DFT results

When HfI4 adsorbed on a full inhibitor layer of pyridine (bound by pyridine → pyridine*; 2.5 per nm²), less one molecule per cell, on clean Ru(0001) surface (slab cell with a surface area of 1.57 nm²) is calculated with transition-state theory on r2SCAN+rVV10 (remark: not checked against measurements; the inhibitors move aside, over an unknown barrier; with estimated vibrations), the Arrhenius E_des for intact molecular desorption at 250 °C is 3.97 eV, the log10(A_des / s⁻¹) for molecular desorption at 250 °C is 18.5, the log10 k_des (k_des in s⁻¹) for desorption of the intact molecule at 150 °C is -28.8, the log10 k_des (k_des in s⁻¹) for desorption of the intact molecule at 250 °C is -19.7 and the log10 k_des (k_des in s⁻¹) for desorption of the intact molecule at 350 °C is -13.6.
We ran transition-state theory on HSE06-D3(BJ)//r2SCAN+rVV10 on MoO2Br2 adsorbed on a full inhibitor layer of acetylacetone (enol) (bound by Hacac + NH2* → C5H7O2* + NH3; 3.4 per nm²), less one molecule per cell, on amorphous Si3N4 with 4.3 NH2 and 4.3 NH per nm² (1.16 nm² cell) (remark: not checked against measurements; one patch of a glass that a learned potential made; the slab has a lower form; with estimated vibrations) and found that its Arrhenius E_des for intact molecular desorption at 400 °C is 0.95 eV, its log10 k_des (k_des in s⁻¹) for desorption of the intact molecule at 250 °C is 8.1, its log10 k_des (k_des in s⁻¹) for desorption of the intact molecule at 400 °C is 10.2 and its log10 k_des (k_des in s⁻¹) for desorption of the intact molecule at 550 °C is 11.4.
We ran transition-state theory on optB88-vdW//r2SCAN+rVV10 on tricarbonyl(cycloheptatriene)molybdenum adsorbed on a full inhibitor layer of (dimethylamino)trimethylsilane (bound by SiMe3(NMe2) → SiC5H14N* + ½ H2; 2.0 per nm²), less one molecule per cell, on clean W(110) surface (slab cell with a surface area of 1.48 nm²) (remark: not checked against measurements; the adsorbed molecule has taken so much charge that it has all but reacted; with estimated vibrations) and found that its Arrhenius E_des for intact molecular desorption at 250 °C is 5.34 eV, its log10 k_des (k_des in s⁻¹) for desorption of the intact molecule at 150 °C is -41.9, its log10 k_des (k_des in s⁻¹) for desorption of the intact molecule at 250 °C is -29.8 and its log10 k_des (k_des in s⁻¹) for desorption of the intact molecule at 350 °C is -21.5.
When bis(cyclopentadienyl)dimethylhafnium adsorbed on a full inhibitor layer of butylphosphonic acid (bound by BuPO3H2 + OH* → PC4H10O3* + H2O; 3.4 per nm²), less one molecule per cell, on amorphous SiO2 with 4.1 OH per 100 Å² of surface (slab cell with a surface area of 1.45 nm²) is calculated with transition-state theory on ωB97M-V//r2SCAN+rVV10 (remark: not checked against measurements; one patch of a glass that a learned potential made; the slab has a lower form; with estimated vibrations), the Arrhenius E_des for intact molecular desorption at 250 °C is 0.81 eV, the log10 k_des (k_des in s⁻¹) for desorption of the intact molecule at 150 °C is 8.1, the log10 k_des (k_des in s⁻¹) for desorption of the intact molecule at 250 °C is 9.9 and the log10 k_des (k_des in s⁻¹) for desorption of the intact molecule at 350 °C is 11.2.
We ran transition-state theory on optB88-vdW//r2SCAN+rVV10 on (tert-butyl)phosphine adsorbed on amorphous HfO2 with 6.7 OH per nm² (1.19 nm² cell) (remark: not checked against measurements; one patch of a glass that a learned potential made) and found that its Arrhenius E_des for intact molecular desorption at 250 °C is 0.97 eV, its log10 k_des (k_des in s⁻¹) for desorption of the intact molecule at 150 °C is 5.4, its log10 k_des (k_des in s⁻¹) for desorption of the intact molecule at 250 °C is 7.7, its log10 k_des (k_des in s⁻¹) for desorption of the intact molecule at 350 °C is 9.1 and its log10 k_des (k_des in s⁻¹) for desorption of the intact molecule at 450 °C is 10.2.
When Si2Cl6 adsorbed on bare (100) face of TiN (slab cell with a surface area of 1.16 nm²) is calculated with transition-state theory on rev-vdW-DF2//r2SCAN+rVV10 (remark: not checked against measurements; the adsorbed molecule has a nearly broken bond), the Arrhenius E_des for intact molecular desorption at 250 °C is 2.75 eV, the log10 k_des (k_des in s⁻¹) for desorption of the intact molecule at 150 °C is -15.1, the log10 k_des (k_des in s⁻¹) for desorption of the intact molecule at 250 °C is -8.8, the log10 k_des (k_des in s⁻¹) for desorption of the intact molecule at 350 °C is -4.5 and the log10 k_des (k_des in s⁻¹) for desorption of the intact molecule at 450 °C is -1.5.
When bis(acetylacetonato)dioxomolybdenum adsorbed on a full inhibitor layer of bis(dimethylamino)dimethylsilane (bound by SiMe2(NMe2)2 → SiC6H17N2* + ½ H2; 2.0 per nm²), less one molecule per cell, on clean Mo(110) surface (slab cell with a surface area of 1.54 nm²) is calculated with transition-state theory on r2SCAN+rVV10 (remark: not checked against measurements; with estimated vibrations), the Arrhenius E_des for intact molecular desorption at 250 °C is 5.85 eV, the log10(A_des / s⁻¹) for molecular desorption at 250 °C is 22.2, the log10 k_des (k_des in s⁻¹) for desorption of the intact molecule at 150 °C is -47.4, the log10 k_des (k_des in s⁻¹) for desorption of the intact molecule at 250 °C is -34.1 and the log10 k_des (k_des in s⁻¹) for desorption of the intact molecule at 350 °C is -25.1.
When MoOF4 adsorbed on a full inhibitor layer of (dimethylamino)trimethylsilane (bound by SiMe3(NMe2) + H* → SiC3H9* + C2H7N; 2.7 per nm²), less one molecule per cell, on amorphous Al2O3 with 7.2 OH per 100 Å² of surface (slab cell with a surface area of 1.11 nm²) is calculated with transition-state theory on optB88-vdW//r2SCAN+rVV10 (remark: not checked against measurements; one patch of a glass that a learned potential made; the slab has a lower form; with estimated vibrations), the Arrhenius E_des for intact molecular desorption at 400 °C is 1.43 eV, the log10 k_des (k_des in s⁻¹) for desorption of the intact molecule at 250 °C is 3.7, the log10 k_des (k_des in s⁻¹) for desorption of the intact molecule at 400 °C is 6.8 and the log10 k_des (k_des in s⁻¹) for desorption of the intact molecule at 550 °C is 8.8.
We ran transition-state theory on r2SCAN+rVV10 on diethyl disulfide adsorbed on clean Cu(111) surface (slab cell with a surface area of 0.88 nm²) (remark: crowded by its periodic images) and found that its Arrhenius E_des for intact molecular desorption at 250 °C is 1.35 eV, its log10(A_des / s⁻¹) for molecular desorption at 250 °C is 17.1, its log10 k_des (k_des in s⁻¹) for desorption of the intact molecule at 150 °C is 1.0, its log10 k_des (k_des in s⁻¹) for desorption of the intact molecule at 250 °C is 4.1, its log10 k_des (k_des in s⁻¹) for desorption of the intact molecule at 350 °C is 6.2 and its log10 k_des (k_des in s⁻¹) for desorption of the intact molecule at 450 °C is 7.6.